DFT results

Y5Sc4 in I4/mmm by r2SCAN -> log moment slope with log volume 0.74, hydrostatic bulk modulus 43.2 GPa
Co3TeO8 in R-3m by r2SCAN+U+rVV10 -> log moment slope with log volume 0.71, hydrostatic bulk modulus 46.3 GPa
V3Cu2 in I4/mmm by r2SCAN -> log moment slope with log volume 4.05, hydrostatic bulk modulus 153 GPa
MnCu3 in #194 by r2SCAN -> log moment slope with log volume 0.34, hydrostatic bulk modulus 136 GPa
ScZrNiZn in #216 by r2SCAN -> log moment slope with log volume 5.59, hydrostatic bulk modulus 112 GPa
FePt5 in #65 by r2SCAN -> log moment slope with log volume 0.46, hydrostatic bulk modulus 253 GPa
Ni3Pt in #139 by r2SCAN -> log moment slope with log volume 0.73, hydrostatic bulk modulus 225 GPa
Ti5MoAl2 in #139 by r2SCAN -> log moment slope with log volume 1.08, hydrostatic bulk modulus 129 GPa
Sc3Zr3In in #176 by r2SCAN -> log moment slope with log volume 2.24, hydrostatic bulk modulus 74.2 GPa
Ti2Fe3Ge in #194 by r2SCAN -> log moment slope with log volume 1.75, hydrostatic bulk modulus 147 GPa
Ba7SbSe5 in #63 by r2SCAN+rVV10 -> log moment slope with log volume 0.05, hydrostatic bulk modulus 33.9 GPa
Ti3NbGa2 in #164 by r2SCAN -> log moment slope with log volume 5.51, hydrostatic bulk modulus 136 GPa